Simulation summary

| Compound | Space group | Functional | Result |
|---|---|---|---|
| ordered Cs0.5Rb0.5Ag3S2 | C2/m | hybrid DFT (HSE06) | average distance between S and its 3 nearest neighbours 2.384 Å |
| Co3NiS8 | C2/m | r2SCAN+rVV10 | average distance between S and its 3 nearest neighbours 2.234 Å |
| W3Se5S | Cm | r2SCAN+D3(BJ) | average distance between S and its 3 nearest neighbours 2.404 Å; average distance between Se and its 3 nearest neighbours 2.531 Å |
| K2MgZrSe2S2 | P2/m | DFT (r2SCAN) | average distance between S and its 3 nearest neighbours 2.672 Å; average distance between Se and its 3 nearest neighbours 2.694 Å |
| NbSn2TeS3Se2 | Cm | r2SCAN+D3(BJ) | average distance between S and its 3 nearest neighbours 2.563 Å; average distance between Te and its 3 nearest neighbours 2.887 Å |
| PdNb2Se5S | Cm | r2SCAN+D3(BJ) | average distance between S and its 3 nearest neighbours 2.531 Å; average distance between Se and its 3 nearest neighbours 2.580 Å |
| Y3In3Se2S4 | P1 | DFT-PBEsol | average distance between S and its 3 nearest neighbours 2.713 Å |
| NbCr2S6 | C2/m | r2SCAN+rVV10 | average distance between S and its 3 nearest neighbours 2.400 Å |